DFT results

La2SnI2 (#166) / r2SCAN+rVV10 / volume 40.1 Å3/atom
NbS4 (#12) / HSEsol / volume 23.5 Å3/atom